a Ga vacancy near the interface of Al2SiO5 on GaN(0001), 3.5 Å into the GaN from interface 1, the Ga face, (0001), of GaN against Al2SiO5
functional: TASK
remark: one site in one model; the same calculation in HSE06 missed its lab check
Et − Ev (-2/-3), GaN: 1.92 eV

wurtzite Al0.833Mg0.083Hf0.083N, 180° domain wall, (11-20) wall plane, (11-20) armchair IDB, one 240-site random-alloy cell
functional: r²SCAN+rVV10
remark: not checked against measurements
γDW: 267 mJ/m²
mean ΔEDW,mig (flat wall, single step): 232 mJ/m²

gas-phase conversion of RhHCl2 to RhH2Cl via protonolysis by H2 with release of HCl
functional: collision-limit rate theory on r²SCAN-D4//ωB97X-D3(BJ)
remark: the same calculation in ωB97M-V missed its lab check on rates; no saddle was found, and the real rate may be far lower; one step's saddle wasn't found in DFT; the pair may lose H2 instead; needs a change of spin, so may be far slower
singlet-channel upper bound on log₁₀[k∞(100 °C)/(cm³ molecule⁻¹ s⁻¹)]: -14.9
singlet-channel upper bound on log₁₀[k∞(200 °C)/(cm³ molecule⁻¹ s⁻¹)]: -13.6
singlet-channel upper bound on log₁₀[k∞(300 °C)/(cm³ molecule⁻¹ s⁻¹)]: -12.7
singlet-channel upper bound on log₁₀[k∞(400 °C)/(cm³ molecule⁻¹ s⁻¹)]: -12.1

orthorhombic Sb2Se3 [Pnma], S on Se's site, on the 4c site with 3 Sb neighbours at a mean 2.76 Å
functional: HSE
remark: a charge may not be stable
charge-state transition level (0/+2) referenced to the VBM: 0.09 eV
charge-state transition level (0/+2) under the CBM: 1.35 eV

hydroxyl-terminated alpha-Al2O3(0001) with 5.1 terminal and 5.1 bridging OH groups per square nanometer, N atom (in C4H13N2Si; bonded to 2 C and Si) of the adsorbed product of the step O-H* + SiH(NMe2)3 → O-SiH(NMe2)2* + HNMe2, areal coverage of 0.73 per square nanometer
functional: r²SCAN ΔSCF on r²SCAN+rVV10 geometries
remark: not checked against measurements; the product may have lower forms
N 1s core-electron binding energy shift (ΔCEBE) from N attached to 2 C and one Si in gaseous (Me2N)3SiH: 0.14 eV
N 1s XPS binding energy shift due to initial-state effects, relative to N attached to 2 C and Si in 3DMAS vapor: 0.76 eV
ΔEFS(N 1s) relative to N bonded to 2 C and Si in gaseous SiH(NMe2)3: -0.62 eV

O3 on hydroxyl-covered monoclinic ZrO2 (-111) with μ1-OH, bridging OH and H2O densities of 2.3, 2.3 and 2.3 nm⁻², respectively, molecular adsorbate, areal density 0.75 nm⁻²
functional: ωB97M-V//r²SCAN+rVV10
remark: not checked against measurements
electronic adsorption energy ΔE_ads, exothermic negative: -0.43 eV

SnZn2O4 [P4_122], Be_Zn, 4a site, CN = 6 (O), d_avg = 2.13 Å
functional: DD-RSH-CAM
remark: the carriers may be the host's own; a charge may not be stable; the host's gap may be too wide
charge-state transition level (+1/+2) referenced to the VBM: 1.15 eV
charge-state transition level (+1/+2) under the CBM: 3.63 eV

NiSi2 [Fm-3m], Mn_Si
functional: RPBE on r²SCAN geometries
remark: not checked against measurements
defect formation energy of dissolved Mn, chemical potentials fixed by bulk Mn and bulk Si: -0.17 eV

aqueous-phase ligand exchange [Au(NO3)(H2O)3]²⁺ + NO3⁻ → [Au(NO3)2(H2O)2]⁺ + H2O, ligand, in any protonation state: nitrate
functional: ωB97M-V/SMD//B3LYP-D4 with 12 explicit outer waters
remark: this method missed its lab check; the method's mean absolute error on like measurements is 2.5 log units
log10 of the stability constant at 25 °C: 1.4
standard reaction Gibbs energy at 25 °C: -8.0 kJ/mol

ordered Mg0.125Zn0.875Se [F-43m], Ni_Zn, ordered alloy, 24g site, 4 Se nearest neighbours at a mean 2.46 Å, elemental reservoirs
functional: r²SCAN with HSE06 band edges
remark: not checked against measurements
defect formation energy E^f for a mid-gap Fermi level: 1.50 eV
preferred defect charge q with the electron chemical potential at mid-gap: 0.00 e

non-crystalline In–Ga–Zn oxide with [In]:[Ga]:[Zn] = 2:1:2, Ga atom (bonded to 4 O; 2.68 Å from the defect) at interstitial H (charge +1; as a hydroxyl; nearest metals Zn at 2.4 Å, Zn at 2.4 Å, In at 2.5 Å, In at 2.6 Å and Ga at 2.7 Å)
functional: HSE06 on r²SCAN geometries
remark: such values missed their lab check; a learned potential made the glass
NQCC C_Q for Ga-71: 22.6 MHz

adsorbate-free In2O3(111) in the bixbyite structure, Cl atom (bonded to Hf, and to In of the surface) of intact adsorbed HfCl4, areal coverage of 0.56 per square nanometer
functional: HSE06 ΔSCF on r²SCAN+rVV10 geometries
remark: its lab check passed, but had no case like this; partly dissociated, with a bond stretched by over 18%; at best metastable, as a reacted form is lower
binding energy Eb of the chlorine 2p3/2 level with respect to the vacuum level of the surface without adsorbates (calibrated to one measured line): 203.72 eV

the gas-phase dissociation InCl2(hfac)⁺ → InCl(hfac)⁺ + Cl, hfac: hexafluoroacetylacetonato
functional: ωB97M-V//ωB97X-D3(BJ)
remark: not checked against measurements
E_diss at 0 K: 1.76 eV

SiH2Cl2 adsorbed on Si-terminated tetragonal WSi2(112) precovered with 18.5 W per nm², 1.24 nm² cell
functional: optB88-vdW//rev-vdW-DF2
remark: the same calculation in rev-vdW-DF2 missed its lab check on clean surfaces; the surface itself rearranges; an adsorbed state may be short-lived; it may split as it lands; the layer is metastable
adsorbate binding energy (negative = attractive): -3.76 eV

hydroxylated m-HfO2(-111) (2.3 terminal OH nm⁻², 2.3 bridging OH nm⁻²), reaction O-H* + O-ZrCl3* → (O)2ZrCl2* + HCl (later ligand exchange; following O-H* + ZrCl4 → O-ZrCl3* + HCl; the grafted Zr is bonded to two O and one OH of the surface), 1.31 nm² supercell
functional: HSE06-D3(BJ)//r²SCAN+rVV10
remark: not checked against measurements
ΔE_rxn (to separated products): 2.15 eV
E_rxn to the separated products, at the best site found: 2.05 eV
ΔEr to the adsorbed state, before desorption: 1.53 eV
E_des of the gas-phase product: 0.62 eV

antipolar orthorhombic (Pbca) HfO2 with Se on 3.12% of the anion sites, stress-free, Hf32O62Se2 cell
functional: r²SCAN+rVV10
remark: not checked against measurements
smallest pseudocubic lattice constant: 5.039 angstrom
intermediate pseudocubic lattice parameter: 5.077 angstrom
length of the longest pseudocubic cell edge: 5.264 angstrom